{"formula": "MnFe", "sg": "P4/mmm, no. 123", "case": "uniaxial strain ε = +2.4% along [001]", "xc": "PBEsol", "remark": "doubtful", "mean transverse strain ε_trans [%]": -0.799}
{"formula": "Sc2Ge2Te5", "sg": "P-3m1, no. 164", "case": "uniaxial strain ε = +1.2% along [11-20]", "xc": "rev-vdW-DF2", "mean transverse strain ε_trans [%]": -0.291}
{"formula": "Al2NP", "sg": "P3m1, no. 156", "case": "uniaxial strain ε = -2.4% along [1-100]", "xc": "PBE", "mean transverse strain ε_trans [%]": 0.659}
{"formula": "Al2AsSb", "sg": "P-4m2, no. 115", "case": "uniaxial strain ε = -2% along [110]", "xc": "PBEsol", "mean transverse strain ε_trans [%]": 0.683}